Computed values

As measured, PbZr0.5Ti0.5O3 (alloy) has a shear modulus of 30 GPa (ceramic, sample possibly porous). When ordered PbZr0.5Ti0.5O3 (space group P4/mmm) is calculated with SevenNet-l3i5 (machine-learned potential), the Voigt–Reuss–Hill shear modulus is 78.18 GPa, the Young's modulus E in the Hill approximation is 202.2 GPa, the elastic stiffness coefficient c11 is 268.9 GPa, the elastic stiffness coefficient c12 is 126.0 GPa, the elastic stiffness coefficient c13 is 99.24 GPa and the elastic stiffness coefficient c33 is 279.1 GPa.